With GGA-PBEsol, we obtain for Ir3GaGe2 [#191] (remark: without LO-TO splitting) an ω_max(Γ) of 277 cm-1.

Calculations on NbTaGe [#139] with PET-OMat-S (machine-learned potential) yield a formation energy per atom of -0.3 eV per atom.